Compound & System & Functional & Remark & Result \\
\hline
O vacancy with added F near the interface of SiO2 on Si0.75Ge0.25(001) strained to Si & at a depth of 1.8 Å in amorphous SiO$_2$ from interface 1 & HISS & one site in one model; the same calculation in HSE06 missed its lab check & transition level above valence band of Si0.75Ge0.25 (0/-1) 1.09 eV \\
Si dangling bond (backed by one Ge, one O and one Si) with Sb in place of the Si near the interface of HfO2/SiO2 on Si0.75Ge0.25(001) strained to Si & depth 0.6 Å in Si$_{0.75}$Ge$_{0.25}$ from interface 1, upper Si$_{0.75}$Ge$_{0.25}$(001)/SiO$_2$ interface & HISS & one site in one model; one charge is only metastable; the same calculation in HSE06 missed its lab check & transition level above valence band of Si0.75Ge0.25 (0/-1) 1.76 eV; transition level above valence band of Si0.75Ge0.25 (0/-2) 1.61 eV; transition level above valence band of Si0.75Ge0.25 (-1/-2) 1.47 eV \\